Computed values

Within r²SCAN, orthorhombic AlGa2Ir (Cmcm, no. 63) is found to have a states at the Fermi level of 0.32 per eV per atom.